DFT results

[r2SCAN+rVV10] Rb₃GeS₃ (space group #12): magnetic moment = 0.00 μB per atom
[DFT-PBEsol] rhodium vanadium selenide RhVSe₄ (space group #111): magnetic moment = 0.00 μB per atom
[r2SCAN+rVV10] jacutingaite-type Pd₂HgSe₃: magnetic moment = 0.00 μB per atom
[hybrid DFT (HSE06)] potassium strontium chloride KSrCl₃ (space group #156): magnetic moment = 0.00 μB per atom
[DFT (r2SCAN)] tantalum nickel hydride Ta₄Ni₂H₃ (space group #115): magnetic moment = 0.00 μB per atom
[DFT (r2SCAN)] intermetallic Lu₅YPd₄ (space group #123): magnetic moment = 0.11 μB per atom
[r2SCAN+U] lithium vanadium oxide Li₂VO₃ (space group #12): magnetic moment = 0.00 μB per atom
[DFT (r2SCAN)] PbHfF6 (space group Cmme): magnetic moment = 0.00 μB per atom
[DFT (r2SCAN)] Sn₂ScSbO₈ (space group #3): magnetic moment = 0.00 μB per atom
[DFT (r2SCAN)] CaMnO3 (space group R-3c): magnetic moment = 0.00 μB per atom
[DFT (r2SCAN)] intermetallic CaYPd₄Au₂ (space group #25): magnetic moment = 0.00 μB per atom
[DFT (r2SCAN)] intermetallic TiFe₃ (space group #221): magnetic moment = 1.46 μB per atom
[r2SCAN+rVV10] KLi3P (space group P-3m1): magnetic moment = 0.00 μB per atom
[r2SCAN+rVV10] nickel chromium iodide NiCrI₅ (space group #8): magnetic moment = 0.00 μB per atom
[DFT (r2SCAN)] intermetallic Li₂RhCu (space group #166) (remark: the magnetic order is undecided): magnetic moment = 0.00 μB per atom
[DFT-PBE] intermetallic Ta₂MoTc (space group #225): magnetic moment = 0.00 μB per atom
[r2SCAN+rVV10] NbO₂F (niobium dioxide fluoride) (space group #187): magnetic moment = 0.00 μB per atom
[DFT (r2SCAN)] intermetallic PdBe₄Zn (space group #160): magnetic moment = 0.00 μB per atom
[r2SCAN+rVV10] calcium mercury chloride CaHgCl₄ (space group #13): magnetic moment = 0.00 μB per atom
[DFT (r2SCAN)] NaTaS3 (space group Cmcm): magnetic moment = 0.00 μB per atom
[DFT (r2SCAN)] PrAlO3 (space group Pm-3m) (remark: 4f moments left out): magnetic moment = 0.00 μB per atom
[r2SCAN+rVV10] Li5CuAs2 (space group P-6m2): magnetic moment = 0.00 μB per atom
[hybrid DFT (HSE06)] calcium copper arsenide CaCuAs (space group #194): magnetic moment = 0.00 μB per atom
[vdW-DF-cx] niobium technetium oxide NbTcO₆ (space group #146): magnetic moment = 0.00 μB per atom
[r2SCAN+rVV10] ThOSe (thorium oxide selenide) (space group #129): magnetic moment = 0.00 μB per atom
[hybrid DFT (HSE06)] α-NaAlO2 (space group R-3m): magnetic moment = 0.00 μB per atom
[r2SCAN+rVV10] PbMoO4 (space group I41/amd): magnetic moment = 0.00 μB per atom
[r2SCAN+rVV10] lutetium yttrium telluride LuYTe₆ (space group #38): magnetic moment = 0.00 μB per atom
[DFT (r2SCAN)] NaAuI₄O₁₂ (space group #1): magnetic moment = 0.00 μB per atom
[DFT-PBEsol] Rb₂SrTe₂O₆ (space group #148): magnetic moment = 0.00 μB per atom
[DFT (r2SCAN)] PtSi₂As₂ (space group #59): magnetic moment = 0.00 μB per atom
[r2SCAN+rVV10] NaPaO3 (space group R3c): magnetic moment = 0.00 μB per atom